{"compound": "monoclinic Mn2Rh3Ir2", "space_group": "C2/m", "method": "DFT (r2SCAN)", "size of the spin moment per manganese atom with spin-orbit interaction included [μ_B]": 3.61}
{"compound": "hexagonal Ti6NiGe2", "space_group": "P-62m", "method": "DFT (r2SCAN)", "avg. Bader charge (Ti) [e]": 1.03, "avg. Bader charge (Ni) [e]": -2.30, "avg. Bader charge (Ge) [e]": -1.93}
{"compound": "trigonal Sc3I7Br", "space_group": "P3m1", "method": "r2SCAN+rVV10", "average Bader volume of Sc [Å³]": 11.8, "average Bader volume of I [Å³]": 45.3, "average Bader volume of Br [Å³]": 36.0}
{"compound": "orthorhombic MnCo2", "space_group": "Cmcm", "method": "DFT (r2SCAN)", "avg. Bader charge (Mn) [e]": 0.45, "avg. Bader charge (Co) [e]": -0.22}
{"compound": "monoclinic VW3Mo6", "space_group": "P2_1/m", "method": "DFT (r2SCAN)", "density of states at the Fermi energy [per eV per atom]": 0.49}
{"compound": "SrAu4Al8Si", "space_group": "P4mm", "method": "DFT (r2SCAN)", "free-carrier plasma energy without interband screening [eV]": 4.63, "smallest principal Drude plasma energy ħω_p [eV]": 2.61, "lowest bulk plasmon energy [eV]": 15.21, "−ε′/ε″ (633 nm)": 0.09, "solar absorptance of an opaque sample [%]": 40, "visible light transmission (VLT) through a 10 nm film [%]": 46}
{"compound": "Cs3U3SnSe8", "space_group": "R-3m", "method": "r2SCAN+rVV10", "heat of formation [eV/atom]": -1.46}
{"compound": "tetragonal ZrFe4B4", "space_group": "P4_2/nmc", "method": "DFT (r2SCAN)", "small-sphere absorption in water over the 400–700 nm range [μm²/μm³]": 13, "small-sphere absorption in water over the 700–1350 nm range [μm²/μm³]": 3.9}
{"compound": "Pd8AuBi2", "space_group": "Imm2", "method": "DFT (r2SCAN)", "Bi 6p PDOS per atom integrated over occupied states": 3.0, "normalized first moment of the occupied Bi 6p projected density of states about EF [eV]": -4.13}
{"compound": "orthorhombic MgCoGa3", "space_group": "Pnma", "method": "DFT (r2SCAN)", "small-sphere absorption in water over the 400–700 nm range [μm²/μm³]": 12, "small-sphere absorption in water over the 700–1350 nm range [μm²/μm³]": 4.5}
{"compound": "cubic Fr2CoF6", "space_group": "Fm-3m", "method": "r2SCAN+U", "principal component of the electric field gradient at the fluorine site [×10²¹ V/m²]": 18.0, "quadrupole asymmetry parameter for fluorine": 0.15}
{"compound": "Cd(HSO4)2", "space_group": "P21/c", "method": "r2SCAN+rVV10", "heat of formation [eV/atom]": -1.40}
{"compound": "rhombohedral ordered SrTe0.25S0.75", "space_group": "R-3m", "method": "r2SCAN with spin–orbit coupling", "valence-band spin splitting [meV]": 0.00, "valence-band spin-splitting constant [eV Å]": 0.00, "SOC-induced conduction-band spin splitting [meV]": 0.00, "conduction-band spin-splitting constant α [eV Å]": 0.00}
{"compound": "rhombohedral Li3CeTe3", "space_group": "R-3", "method": "hybrid DFT (HSE06)", "computed lowest direct bandgap [eV]": 3.03}
{"compound": "triclinic C12H18Cl4N2", "space_group": "P-1", "method": "r2SCAN+rVV10 shifted to the HSE06 gap", "real part of the refractive index at 589 nm with the electric field 44° off the b axis": 1.63, "n(589 nm) at 33° from c": 1.72, "index of refraction at 46° to the a-axis for a wavelength of 589 nm": 1.76}
{"compound": "monoclinic BaGeP", "space_group": "P2_1/m", "method": "r2SCAN+rVV10", "elastic constant C44 [GPa]": 15.9, "elastic constant C55 [GPa]": 13.3, "elastic constant C66 [GPa]": 37.8, "elastic constant C15 [GPa]": -2.0, "elastic constant C25 [GPa]": 4.7, "elastic constant C35 [GPa]": -8.2}
{"compound": "Cr(Se2O5)(HSeO3)", "space_group": "P21/c", "method": "r2SCAN+U", "O 2p PDOS per atom integrated over occupied states": 4.8, "normalized first moment of the occupied O 2p projected density of states about the VBM [eV]": -3.27}
{"compound": "orthorhombic Ba2Ag5Ga4", "space_group": "Fmmm", "method": "DFT (r2SCAN)", "Ga quadrupolar coupling magnitude [MHz]": 27.3, "highest-frequency Ga NQR line [MHz]": 14.0}
{"compound": "hexagonal Pd6Ga2Sb", "space_group": "P-62m", "method": "DFT (r2SCAN)", "Sb quadrupolar coupling magnitude [MHz]": 142, "highest-frequency Sb NQR line [MHz]": 42.5}
{"compound": "monoclinic Ba2AgPuO6", "space_group": "C2/m", "method": "DFT (r2SCAN)", "net magnetic moment μ [μB per atom]": 0.00}
{"compound": "monoclinic SbN2Te2", "space_group": "C2/m", "method": "r2SCAN+rVV10", "density of states at the Fermi energy [per eV per atom]": 0.37}
{"compound": "trigonal CuGaTe2", "space_group": "P3m1", "method": "r2SCAN+rVV10", "cell volume per atom [Å³ per atom]": 27.1}
{"compound": "monoclinic Co3Sn5Sb", "space_group": "P2/m", "method": "DFT (r2SCAN)", "average Bader volume of Co [Å³]": 14.8, "average Bader volume of Sn [Å³]": 24.4, "average Bader volume of Sb [Å³]": 26.1}
{"compound": "triclinic HgMnBr5", "space_group": "P-1", "method": "r2SCAN+U+rVV10 shifted to the HSE06 gap", "computed optical absorption onset relative to Eg [eV]": 0.28, "direct absorption edge (α = 10 μm⁻¹) [eV]": 1.56, "optical absorption coefficient for vertical transitions at a wavelength of 589 nm [per μm]": 18, "maximum theoretical PV efficiency for a 0.5-micrometer-thick absorber (direct absorption only) [%]": 24.8}
{"compound": "Mg2Ir5AlP2", "space_group": "P4/mbm", "method": "DFT (r2SCAN)", "Ir 5d PDOS per atom integrated over occupied states": 8.1, "normalized first moment of the occupied Ir 5d projected density of states about EF [eV]": -3.44, "Al 3p PDOS per atom integrated over occupied states": 2.4, "normalized first moment of the occupied Al 3p projected density of states about EF [eV]": -4.20, "P 3p PDOS per atom integrated over occupied states": 3.5, "normalized first moment of the occupied P 3p projected density of states about EF [eV]": -6.80}
{"compound": "cubic AgAuZn4", "space_group": "F-43m", "method": "DFT (r2SCAN)", "dNN(Zn–Zn) [Å]": 2.51, "Ag–Zn nearest-neighbor distance [Å]": 2.94, "Au–Zn nearest-neighbor distance [Å]": 2.94}
{"compound": "trigonal CaTiTeO6", "space_group": "P312", "method": "DFT (r2SCAN)", "conduction-band effective mass parallel to the ab plane [m0]": 0.72, "electron mass parallel to the c-axis [m0]": 3.0}
{"compound": "hexagonal KCdP3O9", "space_group": "P-6c2", "method": "r2SCAN with spin–orbit coupling", "valence-band spin splitting [meV]": 0.00, "SOC-induced conduction-band spin splitting [meV]": 0.00}
{"compound": "cubic V2CrFe", "space_group": "Fm-3m", "method": "DFT (r2SCAN)", "heat of formation [eV/atom]": -0.06}
{"compound": "tetragonal Ta3Nb4W", "space_group": "P4/mmm", "method": "DFT (r2SCAN)", "principal component of the electric field gradient at the niobium site [×10²¹ V/m²]": 1.69, "quadrupole asymmetry parameter for niobium": 0.98, "Nb quadrupolar coupling magnitude [MHz]": 13.1, "highest-frequency Nb NQR line [MHz]": 2.00, "principal component of the electric field gradient at the tungsten site [×10²¹ V/m²]": -1.02, "quadrupole asymmetry parameter for tungsten": 0.00}
{"compound": "orthorhombic EuCuGa2", "space_group": "Cmcm", "method": "DFT (r2SCAN)", "density of states at the Fermi energy [per eV per atom]": 0.47}
{"compound": "orthorhombic YBe2B4O8(BO3)", "space_group": "Pna2_1", "method": "DFT (r2SCAN)", "heat of formation [eV/atom]": -2.89}